Simulation summary

## (10$\bar{1}$) Ag1 Hg1 P1 S4 surface in Pc, No. 7, S-terminated, with 2 S beneath and, on the other side, S-terminated, with AgHgP beneath
r²SCAN results
mean surface energy: 0.30 J/m²
mean tensile surface stress averaged over directions: 0.1 N/m

## B6 Ni20 Sc3 in Fm$\bar{3}$m, No. 225, point defect V$_\text{B}^{×}$, B-rich regime
r²SCAN results
defect formation energy: 2.23 eV